GGA-PBEsol run on Ta diffusion along the coincidence interface of Rh(111) with N-terminated TiN(111), matched at 16:13 surface cells, rotated by 13.9°, TiN strained by -0.4% and -0.4% (remark: the same calculation in r2SCAN missed its lab check; an idealized interface) finished: energy of the substitutional Ta above the most stable state of Ta there = 0.00 eV, energy of the pair of substitutional Ta and a vacancy on Rh sites above the most stable state of Ta there = 0.62 eV
RPBE run on Ta diffusion along the fcc Rh Σ3[1-10](111) STGB (remark: the same calculation in r2SCAN missed its lab check) finished: energy of the substitutional Ta above the most stable state of Ta there = 0.00 eV, energy of the pair of substitutional Ta and a vacancy on Rh sites above the most stable state of Ta there = 1.35 eV